{"compound": "RbB2PO6", "space_group": "I41/acd", "system": "(001) surface", "method": "r²SCAN", "surface energy [J/m²]": 0.2}
{"compound": "potassium thallium rhenium oxide (KTlRe2O8)", "space_group": "P1", "system": "(10-1)-oriented surface", "method": "r²SCAN", "surface energy [J/m²]": 0.2}
{"compound": "Cs-Sn-Bi compound CsSnBi", "space_group": "P-4m2", "system": "(001)-oriented surface", "method": "r²SCAN", "surface energy [J/m²]": 0.2}
{"compound": "Th4CSe3 (01-15)", "space_group": "R-3m", "method": "r²SCAN", "surface energy [J/m²]": 0.9}